{"compound": "gaseous TiCl4(C2H4)", "method": "PBE0-D3(BJ)", "electric dipole moment [D]": 0.41, "HOMO eigenvalue [eV]": -8.01, "calculated HOMO-LUMO energy gap [eV]": 4.38, "zero point energy [kJ mol⁻¹]": 151.7, "molar entropy under standard conditions of pressure, 298 K [J/(mol K)]": 469, "strongest infrared absorption peak, harmonic wavenumber [cm⁻¹]": 503}
{"compound": "gaseous Rh(cyclo[C(CH2CH2)CHCHCHCH])(chd)", "system": "chd: 1,3-cyclohexadiene", "method": "ωB97X-D3(BJ)", "dipole moment μ [D]": 0.27}
{"compound": "gaseous W(NtBu)2(NMe2)2", "method": "PBE0-D3(BJ)", "electric dipole moment [D]": 0.40, "HOMO eigenvalue [eV]": -5.62, "calculated HOMO-LUMO energy gap [eV]": 5.31, "zero point energy [kJ mol⁻¹]": 1094.8, "molar entropy under standard conditions of pressure, 298 K [J/(mol K)]": 695, "strongest infrared absorption peak, harmonic wavenumber [cm⁻¹]": 2980}
{"compound": "gaseous ZrCl(OiPr)3", "method": "PBE0-D3(BJ)", "electric dipole moment [D]": 4.29, "HOMO eigenvalue [eV]": -7.89, "calculated HOMO-LUMO energy gap [eV]": 7.52, "zero point energy [kJ mol⁻¹]": 774.7, "molar entropy under standard conditions of pressure, 298 K [J/(mol K)]": 639, "strongest infrared absorption peak, harmonic wavenumber [cm⁻¹]": 1196}